When La4Ti3O12 in R-3 (at 300 K) is calculated with r2SCAN, the frequency below which heat is carried (50%) is 65 cm-1 and the frequency below which heat is carried (90%) is 285 cm-1. When infinite-layer SrFeO₂ (at 600 K) is calculated with r2SCAN+U, the frequency below which heat is carried (50%) is 108 cm-1 and the frequency below which heat is carried (90%) is 360 cm-1. We ran r2SCAN on Ru₇B₃ in P6₃mc (at 600 K) and found that its frequency below which heat is carried (50%) is 72 cm-1 and its frequency below which heat is carried (90%) is 169 cm-1. We ran r2SCAN+rVV10 on CsGdSiS₄ in P2₁2₁2₁ (at 300 K) and found that its frequency below which heat is carried (50%) is 36 cm-1 and its frequency below which heat is carried (90%) is 116 cm-1. We ran r2SCAN+rVV10 on MgGaAlTe₄ in I4̄ (at 600 K) and found that its frequency below which heat is carried (50%) is 32 cm-1 and its frequency below which heat is carried (90%) is 75 cm-1. We ran r2SCAN+rVV10 on NaGaTe₂ in I4/mcm (at 300 K) and found that its frequency below which heat is carried (50%) is 44 cm-1 and its frequency below which heat is carried (90%) is 199 cm-1. When BaFe(SO4)2 in P-1 (at 300 K) is calculated with r2SCAN+U, the frequency below which heat is carried (50%) is 56 cm-1 and the frequency below which heat is carried (90%) is 163 cm-1. We ran r2SCAN+rVV10 on MnPS₃ in R3̄ (at 300 K) and found that its frequency below which heat is carried (50%) is 47 cm-1 and its frequency below which heat is carried (90%) is 104 cm-1. When inverse spinel NiIn₂S₄ in Imma (at 300 K) is calculated with r2SCAN, the frequency below which heat is carried (50%) is 38 cm-1 and the frequency below which heat is carried (90%) is 98 cm-1. We ran r2SCAN+U on Ba₃MnHf₂O₉ in P3̄m1 (at 600 K) and found that its frequency below which heat is carried (50%) is 61 cm-1 and its frequency below which heat is carried (90%) is 273 cm-1. When PrRhO₃ in Pnma (at 300 K) is calculated with r2SCAN, the frequency below which heat is carried (50%) is 71 cm-1 and the frequency below which heat is carried (90%) is 202 cm-1. When monoclinic SiP₂O₇ (at 600 K) is calculated with r2SCAN, the frequency below which heat is carried (50%) is 112 cm-1 and the frequency below which heat is carried (90%) is 467 cm-1. We ran r2SCAN on O3-KCrS₂ (at 300 K) and found that its frequency below which heat is carried (50%) is 95 cm-1 and its frequency below which heat is carried (90%) is 212 cm-1. We ran r2SCAN on Y₄C₇ in P2₁/c (at 600 K) and found that its frequency below which heat is carried (50%) is 71 cm-1 and its frequency below which heat is carried (90%) is 183 cm-1. We ran r2SCAN on CuGaTeS in Cc (at 300 K) and found that its frequency below which heat is carried (50%) is 37 cm-1 and its frequency below which heat is carried (90%) is 63 cm-1. We ran r2SCAN on Nd₄Si₃S₁₂ in R3c (at 600 K) and found that its frequency below which heat is carried (50%) is 42 cm-1 and its frequency below which heat is carried (90%) is 137 cm-1.